Computed values

hexagonal La2O3 (P-3m1), Zr on La's site, charge 0, spin 1/2, about Cs symmetry, nucleus: La with 7 O at 2.32 to 2.79 Å, 3.72 Å from the atom with the most spin; PBEsol on HSE06 geometries (remark: this charge is never the stable one); net spin within the atom's Voronoi cell: 0.012 electrons